Calculated properties

ordered Ga0.5Al0.5P0.5Sb0.5 (P-4m2, tetragonal)
functional: r2SCAN meta-GGA
transverse wave speed cT in a polycrystalline solid: 3.152 km/s
ΘD (elastic): 358.6 K

ZrNb2 (Cmcm, orthorhombic)
functional: r2SCAN meta-GGA
crystallographic density Dx: 7.803 g/cm3
mean nearest-neighbour distance: 2.744 Å
a-axis lattice constant: 3.406 Å
unit-cell edge length b: 13.84 Å
lattice parameter c: 5.002 Å
Zr-site bond length averaged over the 14 nearest neighbours: 3.169 Å

CaLa2AlO (P4/mmm, tetragonal)
functional: LAK
density of states within about 0.2 eV of the Fermi energy: 0.502 states/eV per atom

ordered Al0.5Ga0.5 (Cm, monoclinic)
functional: r2SCAN+SOC
remark: doubtful: the cell and its end members may not have kept one structure
alloy formation energy referenced to the R-3m phases of gallium and aluminum: -41.15 meV per atom